Simulation summary

r2SCAN+rVV10 predicts that Cl_i in clausthalite (PbSe) has a r_min(Cl–Pb), charge state q = -1 of 2.81 Å.